compound, space group, system, observed, method, remark, result
Ti2Bi5Se12, "C2/m, monoclinic", -, -, HSE06 hybrid DFT, -, formation energy from the elements -0.5 eV atom⁻¹
CaSc2Cu3, "P4/mmm, tetragonal", -, -, HSE12s, -, volume 19 Å^3/atom
CaLa2InN, "P4/mmm, tetragonal", -, -, PET-OMat-S (machine-learned potential), -, formation energy from the elements -0.9 eV atom⁻¹
Pb3Sn2S2Se3, "R3m, rhombohedral", -1.5% biaxial strain in the (11-20) plane, -, GGA-PBEsol, -, volume 26 Å^3/atom
ScGe2NbO8, "I-4m2, tetragonal", -, -, DFT-LDA, -, electron effective mass m* 1.48 m0
TaPt, "Pmma, orthorhombic", -, -, HSE06 hybrid DFT, -, volume 16 Å^3/atom
Cd3PBrI2, "Pm, monoclinic", +0.75% uniaxial strain along [010], -, DSH, -, "calculated direct gap Eg,dir 2.897 eV"
PbCrF6, "R-3, rhombohedral", -, -, GGA-PBEsol, -, bulk modulus B 10 GPa
Sn3SeS5, "P3m1, trigonal", +0.75% biaxial strain in the (0001) plane, -, r²SCAN+D3(BJ), -, calculated band gap 1.2 eV
Ba2IrZnO6, "Fm-3m, cubic", +1% biaxial strain in the (001) plane, -, r2SCAN meta-GGA, not the ground state, net magnetization 0.3 μB per atom
SnSb2S2Te2, "R3m, rhombohedral", -, -, PBE0-1/3, "doubtful: the k-points may have missed a band edge, or a crossing of bands", calculated band gap 0.5 eV
stannite Cu2CdSnS4, I-42m, +1.2% uniaxial strain along [001], "unstrained Cu2CdSnS4 (tetragonal, I-42m): band gap 1.39 eV", HSE06 hybrid DFT, -, calculated band gap 1.2 eV
ScSbNi2O6, R3, -, -, PET-OMat-S (machine-learned potential), not the ground state, volume 11 Å^3/atom
Cd4SnTe5, "R-3m, rhombohedral", -, -, BLYP, -, electronic density of states near the Fermi level (within about 0.2 eV) 0.233 states/eV per atom
InZrAg, P63/mmc, -, -, TM, -, formation energy from the elements -0.2 eV atom⁻¹
PdAuO2, R-3m, -, -, r2SCAN meta-GGA, -, in-plane ρλ product 9.765 10⁻¹⁶ Ω m²; ρ0λ along c 20.29 10⁻¹⁶ Ω m²